Ba3Mo2O8 (space group C2) / r²SCAN+U (remark: Some of its fitted couplings may be false, so none of these values can be relied on) / Néel temperature: 2.5 K / T_MFA: 4.2 K / Weiss constant θ: -1.9 K / magnon bandwidth: 2.8 meV / highest magnon speed: 1.1 km s⁻¹ / lowest spin-wave speed c_min: 0.51 km s⁻¹
Sm2UN4 (space group Pbam) / HSE06 (remark: 4f levels left out) / computed Eg^dir: 2.79 eV / computed energy gap including spin-orbit interaction: 2.13 eV / computed minimum direct band gap with spin-orbit coupling: 2.39 eV